bare monoclinic HfO2(001), surface Hf atom (bonded to 5 O, and to 2 O of the adsorbate; 1.1 Å below the adsorbate-free surface's top heavy atom) beside reacted acetic acid (split into C2H3O (on Hf and O) and OH (on Hf)), coverage 0.95 per nm²; r2SCAN ΔSCF on r2SCAN+rVV10 geometries (remark: its lab check passed, but had no case like this; the surface is metastable, as it has a lower form; its calibration, in a metal, may not carry over; other products may be lower; less sure for a transition metal in a compound); Hf 4f7/2 XPS peak position on a binding-energy scale zeroed at the adsorbate-free surface's vacuum level and calibrated with one measured line: 22.26 eV
hydrogenated amorphous silicon carbon nitride (SiCN:H) with 21 at.% H (model composition Si46N32C26H28), one H2O molecule, passing through a ring of 11 Si, 5 C and 6 N at one cell's bottleneck, centered 1.71 Å from the nearest atom of the glass before gas insertion, closest approach H to H 1.60 Å; rev-vdW-DF2 on r2SCAN+rVV10 geometries (remark: not checked against measurements; the glass is a bond-switching model; for the intact gas, which may also react with the glass); permeation activation energy EP (maximum along the most favorable pathway through the glass, measured from the free gas): 0.08 eV; energy barrier for diffusion along the easiest path through the glass (highest point minus lowest-energy site): 1.09 eV
SiH3(NiPr2) adsorption complex on hydroxylated rutile SnO2(110) (4.7 terminal OH/nm², 4.7 bridging OH/nm²), associative (non-dissociative) adsorption at 0.78 nm⁻²; r2SCAN+rVV10 (remark: at best metastable, as a reacted form is lower in r2SCAN+rVV10); O-H(surf)···N hydrogen bond length (shortest, H···N): 2.09 Å; largest change in d(Si–N) from the free to the adsorbed molecule: 0.021 Å; largest change in d(C–N) from the free to the adsorbed molecule: 0.015 Å; largest change in d(Si–H) from the free to the adsorbed molecule: -0.011 Å
tetragonal silver(II) oxide (AgO) (P4_2/mmc, no. 131), r2SCAN-relaxed structure; LAK; product of bulk resistivity and electron mean free path for current along a, with constant mean free path: 22.3 ×10⁻¹⁶ Ω m²; product of bulk resistivity and electron mean free path for current along c, with constant mean free path: 12.8 ×10⁻¹⁶ Ω m²; resistivity times electron mean free path (same λ for all states, from the directional mean of the conductivity): 17.9 ×10⁻¹⁶ Ω m²